tetragonal HfMoNiTi (space group P4mm) was studied in HSE06 (remark: doubtful), where its mean magnitude of the group velocity on the Fermi surface equals 4.413 10⁵ m/s.